clean TiN(100), reaction MoCl5 → MoCl4* + Cl* at a full inhibitor layer of phenylphosphonic acid (bound by PhPO3H2 → PC6H6O3* + ½ H2; 4.5 per nm²), 1.78 nm² periodic slab model by r²SCAN+rVV10 (remark: not checked against measurements; a product has no bond to the surface, and might desorb) → reaction energy from the separated reactants to the adsorbed products -1.90 eV
a-HfO2 with a surface OH coverage of 6.7 per nm², reaction Hf(NMe2)4 → HfC8H24N4(H)* (in which the surface's O-H bond parts, with what it took from the surface in brackets; Hf(NMe2)4 = tetrakis(dimethylamido)hafnium) at a full inhibitor layer of butanoic acid (bound by nPrCOOH + OH* → C4H7O2* + H2O; 5.0 per nm²), less one molecule per cell,, 1.19 nm² periodic slab model by rev-vdW-DF2//r²SCAN+rVV10 (remark: not checked against measurements; a product has no bond to the surface, and might desorb; one patch of a glass that a learned potential made) → reaction energy from the separated reactants to the adsorbed products 0.07 eV
a-SiO2 with a surface OH coverage of 4.1 per nm², reaction [C7H5O2]* + HfCl4 → Cl* + [C7H5O2]HfCl3 at a full inhibitor layer of benzoic acid (bound by PhCOOH + OH* → C7H5O2* + H2O; 3.4 per nm²), less one molecule per cell,, 1.45 nm² periodic slab model by optB88-vdW//r²SCAN+rVV10 (remark: not checked against measurements; one patch of a glass that a learned potential made; the slab has a lower form) → ΔE, separated reactants → separated products 0.67 eV